Computed values

| Crystal | Theory | Remark | Result |
|---|---|---|---|
| step from cyclo[CCCH<sub>2</sub>CH<sub>2</sub>CHCHCH<sub>2</sub>CH<sub>2</sub>]* and O* (initial state) to cyclo[CCCH<sub>2</sub>CH<sub>2</sub>CHCHCH<sub>2</sub>CH]* and OH* (final state) on the Ru(0001) facet | harmonic transition-state theory on rev-vdW-DF2 | this method missed its lab check on barriers | log10 of the forward reaction rate per site in s⁻¹ at unit coverages and 200 °C -0.6; log10 of the forward reaction rate per site in s⁻¹ at unit coverages and 300 °C 1.7; log10 of the forward reaction rate per site in s⁻¹ at unit coverages and 400 °C 3.4; log10 of the backward rate constant in site⁻¹ s⁻¹ at 300 °C and unit coverages 4.5 |
| CH<sub>3</sub>CH* → CH<sub>3</sub>* + CH* on Mo(321) | harmonic transition-state theory on optB88-vdW//rev-vdW-DF2 | the same calculation in rev-vdW-DF2 missed its lab check on barriers | log₁₀ of the forward rate constant k<sub>f</sub> (s⁻¹) at 200 °C 4.8; log₁₀ of the forward rate constant k<sub>f</sub> (s⁻¹) at 300 °C 6.3; log₁₀ of the forward rate constant k<sub>f</sub> (s⁻¹) at 400 °C 7.3; log10 of the backward rate constant in site⁻¹ s⁻¹ at 300 °C and unit coverages -2.7 |